1. amorphous In-Zn oxide (In:Zn = 1:5), O atom (bonded to 2 In and 2 Zn; 2.93 Å from the defect) at an O vacancy (charge 0; the missing O was bonded to 2 In and 2 Zn; nearest metals In at 1.7 Å, Zn at 1.9 Å, Zn at 2.1 Å, In at 2.9 Å and Zn at 3.2 Å): HSE06 on r2SCAN geometries (remark: such values missed their lab check; a learned potential made the glass; it may ionize in a larger cell) ¹⁷O NMR quadrupolar coupling parameter C_Q -2.71 MHz
2. amorphous In-Ga-Zn oxide (In:Ga:Zn = 1:4:1), O atom (bonded to 1 In and 2 Ga; 3.30 Å from the defect) at interstitial H (charge -1; as H on metal; nearest metals Zn at 1.7 Å, Zn at 1.7 Å, Ga at 2.6 Å, Ga at 3.1 Å and In at 3.3 Å): LAK on r2SCAN geometries (remark: such values missed their lab check; a learned potential made the glass; usually not the lowest form at this charge) ¹⁷O NMR quadrupolar coupling parameter C_Q 5.52 MHz
3. amorphous In-Ga oxide (In:Ga = 3:1), O atom (bonded to 4 In at 2.08 to 2.25 Å), defect-free, quenched sample 6: HSE06 on r2SCAN geometries (remark: such values missed their lab check; a learned potential made the glass) ¹⁷O NMR quadrupolar coupling parameter C_Q -2.16 MHz
4. amorphous In-Zn-O with In:Zn = 1:2, O atom (bonded to 1 In and 3 Zn; 2.72 Å from the defect) at interstitial H (charge +1; as a hydroxyl; nearest metals Zn at 2.4 Å, Zn at 2.4 Å, Zn at 2.5 Å, Zn at 2.6 Å and In at 2.6 Å): r2SCAN (remark: such values missed their lab check; a learned potential made the glass) ¹⁷O NMR quadrupolar coupling parameter C_Q -1.86 MHz, quadrupolar asymmetry parameter ηQ 0.19
5. amorphous phase of In-Ga-Zn-O with 5:1:3 cation stoichiometry, O atom (bonded to 2 In and 2 Zn; 2.71 Å from the defect) at an O vacancy holding two H (charge +2; as one H on metal and a hydroxyl; the missing O was bonded to 2 In, 1 Ga and 1 Zn; nearest metals In at 2.2 Å, Zn at 2.2 Å, In at 2.3 Å, Ga at 2.3 Å and In at 3.4 Å): LAK on r2SCAN geometries (remark: such values missed their lab check; a learned potential made the glass) ¹⁷O NMR quadrupolar coupling parameter C_Q -2.30 MHz
6. amorphous phase of In-Ga-Zn-O with 2:3:1 cation stoichiometry, O atom (bonded to 2 In and 2 Zn; 3.74 Å from the defect) at an O vacancy (charge +2; the missing O was bonded to 1 In and 2 Ga; nearest metals Ga at 1.9 Å, In at 2.0 Å, Ga at 2.2 Å, In at 2.9 Å and Ga at 3.6 Å): r2SCAN (remark: such values missed their lab check; a learned potential made the glass; includes a lasting rearrangement of the glass) ¹⁷O NMR quadrupolar coupling parameter C_Q -1.98 MHz, quadrupolar asymmetry parameter ηQ 0.84
7. amorphous Ga-Zn-O with Ga:Zn = 1:1, O atom (bonded to 2 Ga and 1 Zn; 2.87 Å from the defect) at an O vacancy holding two H (charge 0; as two H on metals; the missing O was bonded to 2 Ga and 1 Zn; nearest metals Ga at 1.7 Å, Ga at 2.9 Å, Ga at 3.1 Å, Zn at 3.6 Å and Ga at 3.7 Å): LAK on r2SCAN geometries (remark: such values missed their lab check; a learned potential made the glass; includes a lasting rearrangement of the glass; the sign means little, as η is near 1) ¹⁷O NMR quadrupolar coupling parameter C_Q 3.78 MHz
8. am-In2O3, O atom (bonded to 3 In; 3.31 Å from the defect) at an O vacancy (charge +2; the missing O was bonded to 3 In; nearest metals In at 2.3 Å, In at 2.4 Å, In at 3.3 Å, In at 3.4 Å and In at 4.0 Å): LAK on r2SCAN geometries (remark: such values missed their lab check; a learned potential made the glass; includes a lasting rearrangement of the glass) ¹⁷O NMR quadrupolar coupling parameter C_Q 3.56 MHz
9. amorphous Ga-Zn-O with Ga:Zn = 1:2, O atom (bonded to 1 Ga and 2 Zn; 2.79 Å from the defect) at an O vacancy holding one H (charge -1; as H on metal; the missing O was bonded to 1 Ga and 2 Zn; nearest metals Zn at 1.5 Å, Ga at 1.6 Å, Zn at 1.9 Å, Ga at 3.2 Å and Zn at 3.2 Å): r2SCAN (remark: such values missed their lab check; a learned potential made the glass; metals trap two of the electrons, and in HSE06 such forms are almost never as stable as charge +1; the sign means little, as η is near 1) ¹⁷O NMR quadrupolar coupling parameter C_Q 4.10 MHz, quadrupolar asymmetry parameter ηQ 0.93
10. amorphous In-Ga-O with In:Ga = 1:5, O atom (bonded to 1 In and 2 Ga; 3.19 Å from the defect) at interstitial H (charge -1; as H on metal; nearest metals Ga at 1.5 Å, In at 2.5 Å, Ga at 2.8 Å, Ga at 2.9 Å and Ga at 3.2 Å): HSE06 on r2SCAN geometries (remark: such values missed their lab check; a learned potential made the glass; usually not the lowest form at this charge) ¹⁷O NMR quadrupolar coupling parameter C_Q 5.38 MHz
11. amorphous phase of In-Ga-Zn-O with 5:1:6 cation stoichiometry, O atom (bonded to 2 In and 2 Zn; 3.75 Å from the defect) at interstitial H (charge -1; as a hydroxyl; nearest metals Ga at 2.4 Å, In at 2.5 Å, Ga at 2.5 Å, Zn at 2.6 Å and Zn at 2.6 Å): HSE06 on r2SCAN geometries (remark: such values missed their lab check; a learned potential made the glass; it may ionize in a larger cell; metals trap two of the electrons, and in HSE06 such forms are almost never as stable as charge +1; includes a lasting rearrangement of the glass) ¹⁷O NMR quadrupolar coupling parameter C_Q 3.89 MHz
12. amorphous In-Ga-Zn oxide (In:Ga:Zn = 10:1:1), O atom (bonded to 4 In; 3.62 Å from the defect) at an O vacancy holding one H (charge +1; as H on metal; the missing O was bonded to 3 In and 1 Ga; nearest metals Ga at 1.9 Å, In at 2.3 Å, In at 2.5 Å, In at 2.8 Å and In at 3.5 Å): r2SCAN (remark: such values missed their lab check; a learned potential made the glass) ¹⁷O NMR quadrupolar coupling parameter C_Q 3.27 MHz, quadrupolar asymmetry parameter ηQ 0.68
13. amorphous In-Ga-O with In:Ga = 1:2, O atom (bonded to 2 In and 1 Ga; 3.02 Å from the defect) at an O vacancy (charge +2; the missing O was bonded to 2 In and 1 Ga; nearest metals In at 2.1 Å, Ga at 2.2 Å, In at 2.5 Å, In at 2.9 Å and In at 3.1 Å): HSE06 on r2SCAN geometries (remark: such values missed their lab check; a learned potential made the glass; includes a lasting rearrangement of the glass) ¹⁷O NMR quadrupolar coupling parameter C_Q 6.47 MHz
14. amorphous Ga-Zn-O with Ga:Zn = 5:1, O atom (bonded to 3 Ga; to 4 Ga without the defect; 1.37 Å from the defect) at an O vacancy with one H 3.9 Å away (charge +1; as H on metal; the missing O was bonded to 3 Ga; the metals nearest to the vacant site are Ga at 1.8 Å, Ga at 2.1 Å, Ga at 2.4 Å, Ga at 2.9 Å and Ga at 3.2 Å): r2SCAN (remark: such values missed their lab check; a learned potential made the glass) ¹⁷O NMR quadrupolar coupling parameter C_Q 5.27 MHz, quadrupolar asymmetry parameter ηQ 0.57
15. amorphous Ga-Zn-O with Ga:Zn = 2:1, O atom (bonded to 2 Ga and 1 Zn at 1.84 to 2.02 Å), defect-free, quenched sample 7: r2SCAN (remark: such values missed their lab check; a learned potential made the glass) ¹⁷O NMR quadrupolar coupling parameter C_Q 6.27 MHz, quadrupolar asymmetry parameter ηQ 0.41
16. amorphous phase of In-Ga-Zn-O with 3:2:1 cation stoichiometry, O atom (bonded to 3 In and 1 Zn; 3.33 Å from the defect) at an O vacancy holding one H (charge -1; as H on metal; the missing O was bonded to 1 In, 1 Ga and 2 Zn; nearest metals Ga at 1.8 Å, Zn at 1.8 Å, In at 2.4 Å, Zn at 2.4 Å and Ga at 2.6 Å): LAK on r2SCAN geometries (remark: such values missed their lab check; a learned potential made the glass; it may ionize in a larger cell; metals trap two of the electrons, and in HSE06 such forms are almost never as stable as charge +1) ¹⁷O NMR quadrupolar coupling parameter C_Q -2.19 MHz
17. am-Ga2O3, O atom (bonded to 3 Ga; 3.91 Å from the defect) at interstitial H (charge +1; as a hydroxyl; nearest metals Ga at 2.3 Å, Ga at 2.3 Å, Ga at 2.5 Å, Ga at 2.5 Å and Ga at 3.1 Å): HSE06 on r2SCAN geometries (remark: such values missed their lab check; a learned potential made the glass) ¹⁷O NMR quadrupolar coupling parameter C_Q 4.42 MHz
18. amorphous In-Ga oxide (In:Ga = 1:1), O atom (bonded to 2 In and 1 Ga; 2.58 Å from the defect) at an O vacancy holding one H (charge -1; as H on metal; the missing O was bonded to 2 In and 1 Ga; nearest metals Ga at 1.5 Å, In at 1.8 Å, In at 2.3 Å, Ga at 3.0 Å and Ga at 3.3 Å): HSE06 on r2SCAN geometries (remark: such values missed their lab check; a learned potential made the glass; it may ionize in a larger cell; metals trap two of the electrons, and in HSE06 such forms are almost never as stable as charge +1; the sign means little, as η is near 1) ¹⁷O NMR quadrupolar coupling parameter C_Q -6.31 MHz
19. amorphous phase of In-Ga-Zn-O with 1:3:6 cation stoichiometry, O atom (bonded to 3 Zn; to 4 Zn without the defect; 3.97 Å from the defect) at interstitial H (charge +1; as a hydroxyl; nearest metals Zn at 2.4 Å, Zn at 2.4 Å, Zn at 2.5 Å, Ga at 2.6 Å and Zn at 2.6 Å): LAK on r2SCAN geometries (remark: such values missed their lab check; a learned potential made the glass) ¹⁷O NMR quadrupolar coupling parameter C_Q 2.61 MHz
20. amorphous In-Ga-O with In:Ga = 2:1, O atom (neighbours Ga at 1.81 Å (which has 4 O), Ga at 1.91 Å (5 O), In at 2.18 Å (7 O); 3.74 Å from the defect) at an O vacancy holding one H (charge -1; as H on metal; the missing O was bonded to 1 In and 2 Ga; nearest metals In at 1.7 Å, Ga at 1.9 Å, Ga at 2.4 Å, In at 3.2 Å and Ga at 3.4 Å): LAK on r2SCAN geometries (remark: such values missed their lab check; a learned potential made the glass; it may ionize in a larger cell; metals trap two of the electrons, and in HSE06 such forms are almost never as stable as charge +1) ¹⁷O NMR quadrupolar coupling parameter C_Q 5.04 MHz, quadrupolar asymmetry parameter ηQ 0.82
21. amorphous phase of In-Ga-Zn-O with 1:1:4 cation stoichiometry, O atom (bonded to 1 Ga and 3 Zn; 3.59 Å from the defect) at an O vacancy (charge 0; the missing O was bonded to 3 Zn; nearest metals Zn at 1.6 Å, Zn at 1.7 Å, Zn at 2.1 Å, Zn at 3.0 Å and Zn at 3.0 Å): r2SCAN (remark: such values missed their lab check; a learned potential made the glass) ¹⁷O NMR quadrupolar coupling parameter C_Q 4.11 MHz, quadrupolar asymmetry parameter ηQ 0.48
22. amorphous phase of In-Ga-Zn-O with 1:2:1 cation stoichiometry, O atom (bonded to 1 Ga and 2 Zn; 3.04 Å from the defect) at an O vacancy holding one H (charge +1; as H on metal; the missing O was bonded to 1 In and 2 Ga; nearest metals Ga at 1.7 Å, In at 2.7 Å, Ga at 2.9 Å, Ga at 3.0 Å and Zn at 3.1 Å): LAK on r2SCAN geometries (remark: such values missed their lab check; a learned potential made the glass) ¹⁷O NMR quadrupolar coupling parameter C_Q 4.89 MHz
23. amorphous In-Ga-Zn oxide (In:Ga:Zn = 2:1:1), O atom (bonded to 4 In; 2.38 Å from the defect) at an O vacancy with one H 2.6 Å away (charge -1; as H on metal; the missing O was bonded to 3 In; the metals nearest to the vacant site are In at 1.7 Å, In at 1.8 Å, In at 2.3 Å, In at 3.1 Å and Ga at 3.4 Å): HSE06 on r2SCAN geometries (remark: such values missed their lab check; a learned potential made the glass; it may ionize in a larger cell; metals trap two of the electrons, and in HSE06 such forms are almost never as stable as charge +1; the sign means little, as η is near 1) ¹⁷O NMR quadrupolar coupling parameter C_Q -2.29 MHz
24. amorphous Ga-Zn-O with Ga:Zn = 1:5, O atom (bonded to 4 Zn; 2.73 Å from the defect) at interstitial H (charge +1; as a hydroxyl; nearest metals Zn at 2.3 Å, Zn at 2.3 Å, Zn at 2.4 Å, Zn at 2.6 Å and Zn at 2.9 Å): r2SCAN (remark: such values missed their lab check; a learned potential made the glass; the sign means little, as η is near 1) ¹⁷O NMR quadrupolar coupling parameter C_Q 2.21 MHz, quadrupolar asymmetry parameter ηQ 0.98